WC run on GaPbTi2Zr2 in I4mm finished: net spin moment = 0.25 Bohr magnetons per atom
HSE run on ordered Fe2Sb0.25As0.75 in I4mm finished: net spin moment = 2.06 Bohr magnetons per atom
MS-B86bl run on Mn2AuGe in P4/mmm finished: net spin moment = 2.04 Bohr magnetons per atom
r²SCAN run on Fe8Co2GaSn in I4/mmm finished: net spin moment = 2.06 Bohr magnetons per atom
r2SCAN+SOC run on RhEuSi in P4/nmm finished: net spin moment = 2.42 Bohr magnetons per atom
DFT-LDA run on GaInTiY in F-43m (remark: not the ground state) finished: net spin moment = 0.15 Bohr magnetons per atom
HSE12 run on AlTiRu in I4mm, +4.5% shear, axes [110] and [001] finished: net spin moment = 0.33 Bohr magnetons per atom
optPBE-vdW run on ZrCrAs2 in P-3m1 finished: net spin moment = 0.00 Bohr magnetons per atom
r²SCAN run on Ga2CuRh4Cr in P4/mmm, at 7.5 GPa finished: net spin moment = 0.00 Bohr magnetons per atom
HSE03 run on Cu2SiO4 in I-42d, +0.8% biaxial strain in the (001) plane finished: net spin moment = 0.29 Bohr magnetons per atom
GGA-PBEsol run on FrMnBr2Cl in Cmcm (remark: not the ground state) finished: net spin moment = 1.00 Bohr magnetons per atom
revTPSS run on CrRbS2 in R3m, (10-10)-plane biaxial strain: -1% finished: net spin moment = 0.75 Bohr magnetons per atom
r2SCAN+rVV10 run on Fe2LaSrO6 in Fm-3m finished: net spin moment = 0.81 Bohr magnetons per atom
DFT-LDA run on MnPd2Pb in Fm-3m finished: net spin moment = 1.06 Bohr magnetons per atom
GGA-PBEsol run on AlVCdO4 in Imma finished: net spin moment = 0.29 Bohr magnetons per atom
AM05 run on Mn2Fe2HfZrSi4 in C222, +5.4% shear strain between [010] and [001] finished: net spin moment = 0.75 Bohr magnetons per atom